DFT results

formula & symmetry & system & functional & theoretical energy gap [eV] \\
\hline
tetragonal Sr₂NaLaIr & P4/mmm & constrained to the Sr₂CaLaIr lattice & HISS & 0.00 \\
rhombohedral Pt₂NiCuAl₂ & R3m & - & AM05 & 0.00 \\
tetragonal Hf₂TaWSi₂ & P4̄m2 & - & HSE06 & 0.00 \\
trigonal ordered Si₀.₄₃₇₅Ge₀.₅₆₂₅ & P3m1 & uniaxially strained by +2.4% along [0001], zero transverse strain & GW (G₀W₀@r2SCAN) & 0.64 \\
triclinic Zn₆S₂TeSe₃ & P1 & - & HSE06 & 2.45 \\
monoclinic YAgS₂ & P2/m & - & HISS & 3.42 \\
rhombohedral YZrN₂ & R3̄m & - & rev-vdW-DF2 & 0.00 \\
monoclinic PbSn₂ZnS₄ & Cm & -3% (100) biaxial strain & HSE06 & 1.26 \\
YRuRh2C & P4/mmm & - & r²SCAN & 0.00 \\
tetragonal Ga₃P₂As & P4̄m2 & constrained to the In₃P₂As lattice & PBEsol & 0.00 \\
monoclinic CdGe₂Sn₃Se₆ & C2/m & - & r²SCAN & 0.00 \\
perovskite LaInO₃ & - & uniaxial [100] strain of -0.75% & r2SCAN0 & 5.64 \\